{"compound": "RbZnCoH6", "space_group": "P312, no. 149", "method": "SevenNet-0+D3(BJ) (machine-learned potential)", "remark": "doubtful: it relaxed to a cell whose proportions differ from the given one's by over 8%", "C44 [GPa]": 13.21, "VRH Poisson's ratio": 0.321, "longitudinal wave velocity of the polycrystalline aggregate [km/s]": 4.314, "transverse sound velocity vt of the polycrystalline aggregate [km/s]": 2.216, "elastic Debye temperature θD [K]": 338.8}
{"compound": "MgPdNiIn", "space_group": "F-43m, no. 216", "method": "PBEsol", "C44 [GPa]": 74.68, "VRH Poisson's ratio": 0.376}
{"compound": "La2PdNiSn2", "space_group": "P-6m2, no. 187", "method": "PET-OMat-S (machine-learned potential)", "remark": "doubtful: it relaxed to a cell whose proportions differ from the given one's by over 8%", "C44 [GPa]": 25.22, "VRH Poisson's ratio": 0.395, "longitudinal wave velocity of the polycrystalline aggregate [km/s]": 3.268, "transverse sound velocity vt of the polycrystalline aggregate [km/s]": 1.361, "elastic Debye temperature θD [K]": 156.8}
{"compound": "LiSr2CuO4", "space_group": "P4/mmm, no. 123", "system": "constrained to the LiSr2AgO4 lattice", "method": "PBEsol", "C44 [GPa]": 38.56, "VRH Poisson's ratio": 0.276, "longitudinal wave velocity of the polycrystalline aggregate [km/s]": 5.300, "transverse sound velocity vt of the polycrystalline aggregate [km/s]": 2.950, "elastic Debye temperature θD [K]": 409.8}
{"compound": "Y5CoPd4", "space_group": "P4/mmm, no. 123", "method": "PET-OMat-S (machine-learned potential)", "C44 [GPa]": 30.91, "VRH Poisson's ratio": 0.336, "longitudinal wave velocity of the polycrystalline aggregate [km/s]": 4.255, "transverse sound velocity vt of the polycrystalline aggregate [km/s]": 2.115, "elastic Debye temperature θD [K]": 255.4}
{"compound": "spinel CdGa2O4", "system": "4 GPa", "method": "r2SCAN", "C44 [GPa]": 91.37, "VRH Poisson's ratio": 0.369, "longitudinal wave velocity of the polycrystalline aggregate [km/s]": 6.467, "transverse sound velocity vt of the polycrystalline aggregate [km/s]": 2.943, "elastic Debye temperature θD [K]": 440.4}
{"compound": "HfZrSi2C4", "space_group": "P3m1", "method": "PET-OMat-S (machine-learned potential)", "C44 [GPa]": 3.90, "VRH Poisson's ratio": 0.398}
{"compound": "Cd4MgSTe4", "space_group": "R3m, no. 160", "method": "PET-OMAD-S (machine-learned potential)", "C44 [GPa]": 10.83, "VRH Poisson's ratio": 0.359, "longitudinal wave velocity of the polycrystalline aggregate [km/s]": 3.326, "transverse sound velocity vt of the polycrystalline aggregate [km/s]": 1.561, "elastic Debye temperature θD [K]": 164.7}
{"compound": "Mn3FePt4", "space_group": "P4/mmm, no. 123", "method": "PET-OMat-S (machine-learned potential)", "remark": "not the ground state", "C44 [GPa]": 90.19, "VRH Poisson's ratio": 0.303, "longitudinal wave velocity of the polycrystalline aggregate [km/s]": 4.322, "transverse sound velocity vt of the polycrystalline aggregate [km/s]": 2.296, "elastic Debye temperature θD [K]": 311.9}
{"compound": "TaMoCo5Ru", "space_group": "P4/mmm, no. 123", "method": "MACE-MPA-0 (machine-learned potential)", "C44 [GPa]": 152.1, "VRH Poisson's ratio": 0.286, "longitudinal wave velocity of the polycrystalline aggregate [km/s]": 5.997, "transverse sound velocity vt of the polycrystalline aggregate [km/s]": 3.286, "elastic Debye temperature θD [K]": 471.3}
{"compound": "In4C3", "space_group": "R-3m, no. 166", "method": "SevenNet-0 (machine-learned potential)", "C44 [GPa]": 42.37, "VRH Poisson's ratio": 0.332, "longitudinal wave velocity of the polycrystalline aggregate [km/s]": 5.340, "transverse sound velocity vt of the polycrystalline aggregate [km/s]": 2.676, "elastic Debye temperature θD [K]": 349.9}
{"compound": "Ta7Mo", "space_group": "I4/mmm, no. 139", "method": "PET-OMat-S (machine-learned potential)", "C44 [GPa]": 29.95, "VRH Poisson's ratio": 0.419, "longitudinal wave velocity of the polycrystalline aggregate [km/s]": 3.857, "transverse sound velocity vt of the polycrystalline aggregate [km/s]": 1.442, "elastic Debye temperature θD [K]": 186.2}
{"compound": "Co7Pb", "space_group": "I4/mmm, no. 139", "method": "MACE-MPA-0 (machine-learned potential)", "C44 [GPa]": 76.91, "VRH Poisson's ratio": 0.335, "longitudinal wave velocity of the polycrystalline aggregate [km/s]": 4.999, "transverse sound velocity vt of the polycrystalline aggregate [km/s]": 2.492, "elastic Debye temperature θD [K]": 358.4}
{"compound": "BaPbF6", "space_group": "R-3, no. 148", "method": "PET-MAD-S 1.6+D3(BJ) (machine-learned potential)", "C44 [GPa]": 15.30, "VRH Poisson's ratio": 0.269, "longitudinal wave velocity of the polycrystalline aggregate [km/s]": 3.480, "transverse sound velocity vt of the polycrystalline aggregate [km/s]": 1.957, "elastic Debye temperature θD [K]": 263.7}
{"compound": "La3Ni2N3P2", "space_group": "I4/mmm, no. 139", "method": "MACE-MPA-0 (machine-learned potential)", "C44 [GPa]": 70.08, "VRH Poisson's ratio": 0.255, "longitudinal wave velocity of the polycrystalline aggregate [km/s]": 5.533, "transverse sound velocity vt of the polycrystalline aggregate [km/s]": 3.173, "elastic Debye temperature θD [K]": 420.3}
{"compound": "LiNbIrIn", "space_group": "F-43m", "method": "vdW-DF-C09", "C44 [GPa]": 107.2, "VRH Poisson's ratio": 0.308, "longitudinal wave velocity of the polycrystalline aggregate [km/s]": 5.124, "transverse sound velocity vt of the polycrystalline aggregate [km/s]": 2.699, "elastic Debye temperature θD [K]": 358.5}
{"compound": "Ti", "space_group": "Fm-3m, no. 225", "expt.": "Ti (P63/mmc): Poisson's ratio 0.34 (>99% pure), longitudinal speed of sound 5.99 km/s (298 K); Ti (hcp, P63/mmc): transverse speed of sound 3092 m/s, or 3.092 km/s (polycrystal); Ti (α, A3, P63/mmc): Debye temperature 415 K", "method": "PBEsol", "C44 [GPa]": 60.25, "VRH Poisson's ratio": 0.350, "longitudinal wave velocity of the polycrystalline aggregate [km/s]": 5.885, "transverse sound velocity vt of the polycrystalline aggregate [km/s]": 2.827, "elastic Debye temperature θD [K]": 371.1}
{"compound": "CeCuPO", "space_group": "R-3m, no. 166", "method": "MACE-MPA-0 (machine-learned potential)", "C44 [GPa]": 63.81, "VRH Poisson's ratio": 0.283, "longitudinal wave velocity of the polycrystalline aggregate [km/s]": 5.567, "transverse sound velocity vt of the polycrystalline aggregate [km/s]": 3.062, "elastic Debye temperature θD [K]": 400.1}
{"compound": "MgCdC2N4", "space_group": "R-3m, no. 166", "system": "constrained to the MgZnC2N4 lattice", "method": "PBEsol", "C44 [GPa]": -35.93}
{"compound": "Cu2RhAl3", "space_group": "P4/mmm, no. 123", "method": "PET-OMAD-S (machine-learned potential)", "C44 [GPa]": 93.28, "VRH Poisson's ratio": 0.373}
{"compound": "PtCu5Al4", "space_group": "P3m1", "method": "SevenNet-l3i5 (machine-learned potential)", "C44 [GPa]": 37.15, "VRH Poisson's ratio": 0.359, "longitudinal wave velocity of the polycrystalline aggregate [km/s]": 4.893, "transverse sound velocity vt of the polycrystalline aggregate [km/s]": 2.292, "elastic Debye temperature θD [K]": 320.1}
{"compound": "K2FeFCl4", "space_group": "P4/mmm", "method": "SevenNet-0 (machine-learned potential)", "remark": "not the ground state", "C44 [GPa]": 9.62, "VRH Poisson's ratio": 0.279, "longitudinal wave velocity of the polycrystalline aggregate [km/s]": 3.703, "transverse sound velocity vt of the polycrystalline aggregate [km/s]": 2.051, "elastic Debye temperature θD [K]": 227.8}
{"compound": "CrSn3", "space_group": "I4/mmm, no. 139", "method": "PET-OMat-S (machine-learned potential)", "C44 [GPa]": 6.47, "VRH Poisson's ratio": 0.413, "longitudinal wave velocity of the polycrystalline aggregate [km/s]": 3.123, "transverse sound velocity vt of the polycrystalline aggregate [km/s]": 1.204, "elastic Debye temperature θD [K]": 139.9}
{"compound": "Sr2CaNAs", "space_group": "P4/mmm, no. 123", "method": "PET-OMat-S (machine-learned potential)", "C44 [GPa]": 41.22, "VRH Poisson's ratio": 0.188, "longitudinal wave velocity of the polycrystalline aggregate [km/s]": 5.160, "transverse sound velocity vt of the polycrystalline aggregate [km/s]": 3.199, "elastic Debye temperature θD [K]": 358.2}